DFT results

| Compound | Symmetry | Case | Functional | EA [eV] | expt. |
|---|---|---|---|---|---|
| trigonal InGaAsSb | P3m1, trigonal | (11$\bar{2}$0) slab, 4.3-Å-thick slab | DFT-LDA | 4.06 | - |
| CrTaO4 | I41md | (110) surface, 4.6 Å film | DFT (PBEsol) | 4.96 | - |
| monoclinic InAlPAs | Cc, monoclinic | (010) slab, 12.2-Å-thick slab | RPBE | 3.94 | - |
| monoclinic LuNbO$_4$ (lutetium niobate) | P2/c, monoclinic | (001) slab, 10.5-Å-thick slab | DFT (PBE) | 4.06 | - |
| InGa2PAs2 | Imm2 | (100) surface, 8.1 Å film | HSE06@PBE | 3.66 | - |
| 1T-tin diselenide | P$\bar{3}$m1, trigonal | nanosheet, 1 ML | HSE06@PBE | 5.02 | SnSe2 (P-3m1): electron affinity = 5.18 eV (n-type) |
| 1T-hafnium disulfide | - | nanosheet, 1 ML | optB88-vdW | 5.33 | - |
| Mg2Sn2As3 | R3m | (11-20) surface, 8.1 Å film | DFT (r2SCAN) | 3.74 | - |